formula & case & method & result \\
\hline
hydroxylated α-quartz SiO₂(0001) surface with a geminal silanol density of 9.7 OH/nm² & etch step (*O)2Si(OH)2 + HF(g) + NH3(g) → (*O)SiF(OH)2 + *OH + NH3(g) (HF breaking the Si-O back bond, with NH3 as the proton's relay), 1.44 nm² cell & r2SCAN+rVV10 & zero-point correction to the activation barrier (from the adsorbed state) 0.07 eV \\
Ge(110) with a single hydrogen atom chemisorbed on each first-layer germanium atom & etch step (*Ge)(*GeH)2GeBr + HBr(g) → (*GeH)2GeBr2 + *GeH (HBr breaking the Ge-Ge back bond), 1.36 nm² cell & r2SCAN+rVV10 & zero-point correction to the activation barrier (from the adsorbed state) -0.04 eV; zero-point correction to the transition-state energy (relative to the separated reactants) -0.02 eV; zero-point correction to the adsorption energy before reaction 0.03 eV; zero-point correction to the reaction energy (from the separated reactants to the product) 0.05 eV \\
monoclinic HfO₂(1̄11), bare & reaction TiCl4 → TiCl3* + Cl* (dissociative adsorption), 1.31 nm² cell & r2SCAN+rVV10 & zero-point correction to the activation barrier (from the adsorbed state) 0.01 eV; zero-point correction to the transition-state energy (relative to the separated reactants) 0.03 eV; zero-point correction to the adsorption energy before reaction 0.03 eV; zero-point correction to the reaction energy (from the separated reactants to the product) 0.04 eV \\